formula; symmetry; system; method; remark; E_form [eV]
TiTaAg3Al3; Pmm2; neutral Ta-on-Ag antisite (next to 4 Ag, 6 Al, 2 Ta and 2 Ti), 32-atom cell, from the pure elements; r2SCAN; doubtful: it includes the strain energy of another functional's geometry; -0.54
boron phosphide; P-6m2; neutral P vacancy (site 1 of 2), 36-atom cell, P-rich; rev-vdW-DF2; -; 6.55
Mg4ZrTiO8; C2/m; neutral Mg vacancy (4-fold site), 28-atom cell, from the pure elements; MACE-MPA-0+D3(BJ) (machine-learned potential); -; 8.30
LaGaSc2O6; R3; neutral Sc vacancy (site 2 of 2), 40-atom cell, from the pure elements; PBE; -; 12.53
Bi2Te2Se; -; neutral Te-on-Se antisite in a sheet, under -1% of biaxial strain in its plane, 35-atom cell, from the pure elements; PBEsol; -; 0.50
K4HgP2; R-3m; neutral Hg vacancy, 28-atom cell, from the pure elements; PBE; -; 2.76
BaCdPF; P4/nmm; neutral F vacancy, 32-atom cell, from the pure elements; r2SCAN; -; 6.72
Cd5ZnS3Se3; P3m1; neutral Se vacancy (site 2 of 3), 48-atom cell, from the pure elements; r2SCAN; -; 2.96
Na3Cl2Br; P-6m2; neutral Cl-on-Br antisite, 24-atom cell, from the pure elements; PBEsol; -; -0.36
RuGa3; P4_2/mnm; neutral Ga vacancy (3-fold site), 32-atom cell, Ru-rich; PBE; doubtful: it includes the strain energy of another functional's geometry; 1.99
wurtzite gallium nitride; P6_3mc; neutral Cu at an interstitial site, 36-atom cell, Ga-rich; PBE+D3(BJ); doubtful: it includes the strain energy of another functional's geometry; 6.37
PbGeSi4; P3m1; neutral Si vacancy (site 2 of 4), 24-atom cell, from the pure elements; r2SCAN; -; 0.18